First-principles data

Compound & Space group & Case & Functional & Remark & Result \\
\hline
SrGaAlS4 & #125 & Ga-site vacancy (V(Ga)), in the growth that favours it most & r2SCAN with HSE06 band edges & further charges may be stable & formation energy with the Fermi level at midgap 2.67 eV \\
HfNi4P2 & #136 & (211)-oriented surface, outermost layer Ni, subsurface NiP & DFT-r2SCAN & - & work function Φ 4.58 eV \\
orthorhombic ZnSiN2 & Pna21 & self-trapped hole & DFT-r2SCAN & no self-trapped carrier was found & EST 0.00 eV \\
FeIn(AsO4)2 & #119 & (110)-oriented surface, outermost layer 2 O, subsurface FeAs, from the bulk band edges & DFT-HSE06 & - & IP 9.73 eV \\
CrV3Se6 & #2 & (03-1)-oriented surface, outermost layer CrV3Se6, subsurface CrV3Se6 & DFT-r2SCAN & - & γ_surf 0.66 J m⁻² \\
BaMg2P2 & #164 & (0001)-oriented surface, outermost layer a half layer of Ba, subsurface P & r2SCAN+rVV10 & The ionisation energy lies outside the usual range, so it may be wrong & calculated surface electronic gap 0.71 eV \\
MgHg2Cd2Se5 & #119 & neutral Se-site vacancy (V(Se)), site 2c at 0 0.5 0.25, Se-rich & r2SCAN+rVV10 & - & formation energy 1.52 eV \\
BaTb2S4 & Pnma & interstitial Ba, in the growth that favours it most & r2SCAN+rVV10 with HSE06 band edges & further charges may be stable & defect formation energy of the +2 charge state for EF at the valence band edge -0.12 eV; defect formation energy of the +1 charge state for EF at the valence band edge 2.33 eV; defect formation energy of the 0 charge state for EF at the valence band edge 4.88 eV \\
V3S & #121 & (101)-oriented surface, outermost layer a half layer of S, subsurface V & DFT-r2SCAN & - & work function Φ 3.76 eV \\
Sc2MgGa2 & #127 & (110)-oriented surface, outermost layer a half layer of Mg, subsurface Sc & DFT-r2SCAN & - & shift of the outer Mg atoms toward the vacuum, relative to the slab midplane -0.04 Å \\
CdSnAs0.75P1.25 & I-42d & random alloy & r2SCAN+rVV10 & - & enthalpy of mixing 3.1 meV per atom; regular-solution interaction parameter 0.027 eV per shared site; ρ_calc 5.17 g/cc; volume in excess of the Vegard's law prediction -0.1 % \\
InGaZnO4 & #10 & Zn-site Li complexed with F at an interstitial site (Li(Zn)–F(i)), an ordered alloy & DFT-HSE06 & Li_Zn–F_i(+2) can rearrange into a lower defect; Li_Zn–F_i can rearrange into a lower defect & μ_spin(q = +2) 4 μ_B \\
corundum-type In2O3 & R-3c & In vacancy & DFT-HSE06 & further charges may be stable & ε(3+/2+) − Ev 0.74 eV; Ec − ε(3+/2+) 1.99 eV; ε(2+/+) − Ev 1.30 eV; Ec − ε(2+/+) 1.44 eV; ε(+/-) − Ev 1.73 eV; Ec − ε(+/-) 1.01 eV \\
Rb8ZrMo6O24 & #12 & (110)-oriented surface, outermost layer O, subsurface Rb and 2 O, from the bulk band edges & DFT-r2SCAN & - & IP 6.90 eV \\
LiNb0.875Ta0.125O3 & R3c & random alloy & DFT-HSE06 & - & band gap from the valence band maximum to the conduction band edge near k = (0, 0.12, 0.01) 5.07 eV; band gap from the valence band maximum to the conduction band edge near k = (0.26, 0.27, 0.64) 5.08 eV; gap from the valence-band maximum to the Γ-point conduction-band edge 5.09 eV; Eg to the CB edge at the BZ-boundary k-point (0, 0.5, 1) 5.16 eV; band gap from the valence band maximum to the conduction band edge near k = (0.23, 0.13, 0.13) 5.17 eV \\
ZrAuIn & #216 & (110)-oriented surface, outermost layer ZrAuIn, subsurface ZrAuIn, from the bulk band edges & DFT-HSE06 & - & IP 4.65 eV \\